1. V2MoSe6 in P1, P1 order: BEEF-vdW (remark: doubtful: it includes the strain energy of another functional's geometry) energy per atom referenced to the C2/m atomic arrangement 4.560 meV per atom
2. Y2SnTe4 in P1, P1 order: PBEsol energy per atom referenced to the C2/m atomic arrangement -1.477 meV per atom
3. TaNbCN in C2: MS-PBEl (remark: doubtful: it includes the strain energy of another functional's geometry) energy per atom referenced to the C2/m atomic arrangement -0.130 meV per atom
4. Mg2ZnCdO4 in P1, P1 order: LDA (VWN) (remark: doubtful: it includes the strain energy of another functional's geometry) energy per atom referenced to the C2/m atomic arrangement -0.086 meV per atom
5. Pb2Cd2SnSe5 in P1: PBEsol energy per atom referenced to the C2/m atomic arrangement -1.781 meV per atom
6. TaNb2MoC4 in P1, Cm order: LDA (remark: doubtful: it includes the strain energy of another functional's geometry) energy per atom referenced to the C2/m atomic arrangement -0.466 meV per atom
7. Y2Ag2MgGa2 in P1, P1 order: LDA (remark: doubtful: it includes the strain energy of another functional's geometry) energy per atom referenced to the C2/m atomic arrangement 40.21 meV per atom
8. Hf4CN2 in P1, P1 order with 25% unlike pairs: HSE06 (remark: doubtful: it includes the strain energy of another functional's geometry) energy per atom referenced to the C2/m atomic arrangement -24.07 meV per atom
9. Li2TaO3 in C2/m, Immm order: SCAN+rVV10 (remark: doubtful: it includes the strain energy of another functional's geometry) energy per atom referenced to the C2/m atomic arrangement -5.500 meV per atom
10. ordered Sr0.5Ca0.5Se2 in P4/mmm: r2SCAN (remark: doubtful: it includes the strain energy of another functional's geometry) energy per atom referenced to the C2/m atomic arrangement 6.692 meV per atom
11. BaY2Se3 in P-3m1, P3m1 order with 17% unlike pairs: LDA (remark: doubtful: it includes the strain energy of another functional's geometry) energy per atom referenced to the C2/m atomic arrangement 22.32 meV per atom
12. WSeTe in P-1, P-1 order: LDA (remark: doubtful: it includes the strain energy of another functional's geometry) energy per atom referenced to the C2/m atomic arrangement 42.22 meV per atom
13. PbSnTe2 in P2/m: LDA (remark: doubtful: it includes the strain energy of another functional's geometry) energy per atom referenced to the C2/m atomic arrangement 3.506 meV per atom
14. Ba4Cu2Au in P-1, P-1 order: r2SCAN+D4 (remark: doubtful: it includes the strain energy of another functional's geometry) energy per atom referenced to the C2/m atomic arrangement -15.43 meV per atom
15. CdClI in Cm, Cm order with 50% unlike pairs: PBEsol+D3 energy per atom referenced to the C2/m atomic arrangement 29.57 meV per atom
16. Pb3HgTe4 in C2/c, P1 order with 42% unlike pairs: ωB97X (remark: doubtful: it includes the strain energy of another functional's geometry) energy per atom referenced to the C2/m atomic arrangement -35.59 meV per atom
17. Ba2Cu2Cd2Te5 in P1, P1 order with 56% unlike pairs: PBEsol energy per atom referenced to the C2/m atomic arrangement 27.52 meV per atom
18. Ir4CuAuZn6 in C2/m, Immm order: HSE06 (remark: doubtful: it includes the strain energy of another functional's geometry) energy per atom referenced to the C2/m atomic arrangement -2.266 meV per atom
19. VCrB2 in Pm: LDA (remark: doubtful: it includes the strain energy of another functional's geometry) energy per atom referenced to the C2/m atomic arrangement -4.131 meV per atom
20. HfZr2CrC4 in P1, P1 order: HSE03 (remark: doubtful: it includes the strain energy of another functional's geometry) energy per atom referenced to the C2/m atomic arrangement 28.33 meV per atom
21. WAlO4 in Cm: SCAN (remark: doubtful: it includes the strain energy of another functional's geometry) energy per atom referenced to the C2/m atomic arrangement 146.7 meV per atom
22. PbMgSe2 in Cm: HSE06 (remark: doubtful: it includes the strain energy of another functional's geometry) energy per atom referenced to the C2/m atomic arrangement -6.936 meV per atom
23. Sc2GeSe4 in P1, P1 order with 61% unlike pairs: HSE06 energy per atom referenced to the C2/m atomic arrangement 9.934 meV per atom
24. ScICl in P1, P1 order: r2SCAN+D3(BJ) (remark: doubtful: it includes the strain energy of another functional's geometry) energy per atom referenced to the C2/m atomic arrangement -2.043 meV per atom
25. Hf3PtSe8 in P1, P1 order: rev-vdW-DF2 (remark: doubtful: a label or description may not fit the structure that was computed) energy per atom referenced to the C2/m atomic arrangement 21.88 meV per atom
26. SrCa2In2As4 in P1, P1 order: PBEsol energy per atom referenced to the C2/m atomic arrangement -1.603 meV per atom
27. HfSnSe4 in P-1, P-1 order with 67% unlike pairs: rVV10 energy per atom referenced to the C2/m atomic arrangement 1.306 meV per atom
28. CuAgN2C2O2 in P-1, P-1 order with 100% unlike pairs: LDA (remark: doubtful: it includes the strain energy of another functional's geometry) energy per atom referenced to the C2/m atomic arrangement -24.30 meV per atom
29. Rb2BaZn2S4 in P-1, P-1 order with 25% unlike pairs: PBEsol (remark: doubtful: it relaxed to a cell whose proportions differ from the given one's by over 8%) energy per atom referenced to the C2/m atomic arrangement 50.18 meV per atom
30. GaNbO4 in P1, P1 order with 65% unlike pairs: PBEsol (remark: doubtful: it relaxed to a cell whose proportions differ from the given one's by over 8%) energy per atom referenced to the C2/m atomic arrangement 61.27 meV per atom
31. SnGe3P4 in Pm: vdW-DF2 (remark: doubtful: it includes the strain energy of another functional's geometry) energy per atom referenced to the C2/m atomic arrangement 3.820 meV per atom
32. Sr2ZrPbO6 in Pmna: HSE06 energy per atom referenced to the C2/m atomic arrangement 3.611 meV per atom